r²SCAN predicts that RhPtAs (rhodium platinum arsenide) (space group F-43m, cubic) has an imaginary part of the interband dielectric function at 0.5 eV of 14, an imaginary part of the interband dielectric function at 0.75 eV of 25, an imaginary part of the interband dielectric function at 1 eV of 34, an imaginary part of the interband dielectric function at 1.25 eV of 30, an imaginary part of the interband dielectric function at 1.5 eV of 25 and an imaginary part of the interband dielectric function at 2 eV of 22. r²SCAN predicts that Sc4CuGaAl2 (space group R-3m) has an imaginary part of the interband dielectric function at 0.5 eV of 12, an imaginary part of the interband dielectric function at 0.75 eV of 8.8, an imaginary part of the interband dielectric function at 1 eV of 14, an imaginary part of the interband dielectric function at 1.25 eV of 23, an imaginary part of the interband dielectric function at 1.5 eV of 29 and an imaginary part of the interband dielectric function at 2 eV of 23. r²SCAN predicts that Nb5Sn2Ge (space group I4/mcm) has an imaginary part of the interband dielectric function at 3 eV of 15 and an imaginary part of the interband dielectric function at 5 eV of 9.4. r²SCAN predicts that MgSc2Se3 (magnesium scandium selenide) (space group Immm, orthorhombic) has an imaginary part of the interband dielectric function at 3 eV of 0.73 and an imaginary part of the interband dielectric function at 5 eV of 7.1. r²SCAN predicts that intermetallic YbAuCd (space group Pnma, orthorhombic) has an imaginary part of the interband dielectric function at 0.5 eV of 95, an imaginary part of the interband dielectric function at 0.75 eV of 70, an imaginary part of the interband dielectric function at 1 eV of 41, an imaginary part of the interband dielectric function at 1.25 eV of 34, an imaginary part of the interband dielectric function at 1.5 eV of 23 and an imaginary part of the interband dielectric function at 2 eV of 14. r²SCAN gives intermetallic RhCuAg (space group P4/nmm, tetragonal) an imaginary part of the interband dielectric function at 0.5 eV of 133, an imaginary part of the interband dielectric function at 0.75 eV of 83, an imaginary part of the interband dielectric function at 1 eV of 62, an imaginary part of the interband dielectric function at 1.25 eV of 46, an imaginary part of the interband dielectric function at 1.5 eV of 30 and an imaginary part of the interband dielectric function at 2 eV of 20. r²SCAN gives intermetallic CaMgCu2Ga2 (space group P-3m1, trigonal) an imaginary part of the interband dielectric function at 3 eV of 13 and an imaginary part of the interband dielectric function at 5 eV of 6.1. r²SCAN gives intermetallic ScNbFe2 (space group Fm-3m, cubic) an imaginary part of the interband dielectric function at 0.5 eV of 64, an imaginary part of the interband dielectric function at 0.75 eV of 49, an imaginary part of the interband dielectric function at 1 eV of 42, an imaginary part of the interband dielectric function at 1.25 eV of 37, an imaginary part of the interband dielectric function at 1.5 eV of 34 and an imaginary part of the interband dielectric function at 2 eV of 26. r²SCAN predicts that Ca3MgSc3Se8 (calcium magnesium scandium selenide) (space group R-3m, rhombohedral) has an imaginary part of the interband dielectric function at 0.5 eV of 0.19, an imaginary part of the interband dielectric function at 0.75 eV of 0.11, an imaginary part of the interband dielectric function at 1 eV of 1.0, an imaginary part of the interband dielectric function at 1.25 eV of 0.26, an imaginary part of the interband dielectric function at 1.5 eV of 0.14 and an imaginary part of the interband dielectric function at 2 eV of 0.28. r²SCAN predicts that ThTc2Si2 (space group I4/mmm) has an imaginary part of the interband dielectric function at 0.5 eV of 63, an imaginary part of the interband dielectric function at 0.75 eV of 38, an imaginary part of the interband dielectric function at 1 eV of 23, an imaginary part of the interband dielectric function at 1.25 eV of 18, an imaginary part of the interband dielectric function at 1.5 eV of 13 and an imaginary part of the interband dielectric function at 2 eV of 12. r²SCAN predicts that intermetallic BaRhAg2In4 (space group R-3m, rhombohedral) has an imaginary part of the interband dielectric function at 0.5 eV of 41, an imaginary part of the interband dielectric function at 0.75 eV of 42, an imaginary part of the interband dielectric function at 1 eV of 25, an imaginary part of the interband dielectric function at 1.25 eV of 17, an imaginary part of the interband dielectric function at 1.5 eV of 18 and an imaginary part of the interband dielectric function at 2 eV of 12. r²SCAN gives intermetallic Y6Cu5Zn (space group Cmmm, orthorhombic) an imaginary part of the interband dielectric function at 3 eV of 6.9 and an imaginary part of the interband dielectric function at 5 eV of 7.9.